Simulation summary

When the Eu-Ca compound EuCa6 in No. 148 (biaxially strained by +2.4% in the (0001) plane, cell otherwise fixed) is calculated with GGA-PBEsol, the magnetic moment is 1.10 μ_B/atom.
We ran r2SCAN meta-GGA on InFeIr2 in P4/mmm (P4/mmm order with 33% unlike pairs) and found that its magnetic moment is 1.02 μ_B/atom.